{"formula": "intermetallic NbV2Au9", "sg": "P-3m1", "xc": "HSEsol", "remark": "doubtful: the cell and its end members may not have kept one structure", "formation energy referenced to the Pm-3m phases of VAu3 and NbAu3 [meV/atom]": -29.66}